Calculations on O on F's site next to interstitial H in CaF2 (Fm-3m) (in its lowest form at each charge) with DFT-r2SCAN (remark: the pair may not be bound; not checked against measurements) yield a lowest principal value of the elastic dipole (positive if it expands the crystal) (charge +2, Fermi level at the valence band top) of 7.7 eV, a middle principal value of the elastic dipole (positive if it expands the crystal) (charge +2, Fermi level at the valence band top) of 8.6 eV and a highest principal value of the elastic dipole (positive if it expands the crystal) (charge +2, Fermi level at the valence band top) of 11.1 eV.